With r²SCAN+U, we obtain for Ag2MgMnO4 [P2/m] a density of 6.29 g/cm³ and an energy above competing phases of -46 meV/atom.